Task: estimate the r2SCAN result for As-site Ga at a perfect (undissociated) screw dislocation in GaAs (gallium arsenide) (space group F-43m) (Burgers vector 1/2⟨110⟩, line along ⟨110⟩, core structure: glide set, reconstructed with a double period, one defect per 16.0 Å of line) (remark: not checked against measurements).
Answer: transition level above the bulk valence band (0/-1, at the core) 0.48 eV, transition level above the bulk valence band (-1/-2, at the core) 0.72 eV, transition level above the bulk valence band (+1/0, in the bulk) 0.05 eV, transition level above the bulk valence band (0/-1, in the bulk) 0.21 eV and transition level above the bulk valence band (-1/-2, in the bulk) 0.52 eV